Computed values

r2SCAN+rVV10 run on TiN (100), bare, tris(cyclopentadienyl)lanthanum adsorbed, 1.16 nm² supercell finished: change in the cell's dipole moment on adsorption (positive if its positive end points outward) = -0.21 e Å, ΔWF upon adsorption = 0.30 eV, ZPE correction to the adsorption energy = 0.02 eV, entropy change upon adsorption within the harmonic approximation, T = 250 °C, p = 1 bar = -203 J/(mol K)